DFT results

1. HfZr₂O (C2, #5): MACE-MPA-0 (machine-learned potential) formation energy from the elements -1.43 eV atom⁻¹
2. MoCrAs₂P₂ (Cm, #8): r2SCAN formation energy from the elements -0.27 eV atom⁻¹
3. Bi₂Sb₄S₃Te₆ (Cm, #8), atomically thin sheet, 1L: rVV10 formation energy from the elements -0.14 eV atom⁻¹
4. ScAuAg (P4/nmm, #129): optB88-vdW (remark: doubtful: it includes the strain energy of another functional's geometry) formation energy from the elements -0.63 eV atom⁻¹